DFT results

BeTe [P42/mnm] by HSE => theoretical min. direct gap 2.90 eV, bandgap calculated with spin–orbit coupling (SOC) 2.32 eV, volumetric mass density 4.84 g/cm3, energy relative to the most stable decomposition products 69 meV per atom; vs measured: BeTe (F-43m): smallest direct gap = 4.1 eV (298 K), band gap = 2.8 eV; BeTe (zincblende, F-43m): density = 5.09 g/cm³ (calculated density)
GeS2 [I41/a] by HSE => heat of formation -0.4 eV/atom; vs measured: GeS2 (phase not stated): formation enthalpy = -125.4 kJ/mol (298 K)
Ca1 Sn1 Te2 [P4/nmm, no. 129], interstitial H atom (Hᵢ) by the study of a defect (r²SCAN, against HSE06's band edges) => defect formation energy E_f (EF at midgap, most favorable chemical potentials) 1.77 eV
Al32 Co15 Zr12 [P4/mmm, no. 123], neutral Co vacancy (V_Co), Co-rich by r²SCAN => E_f 0.2 eV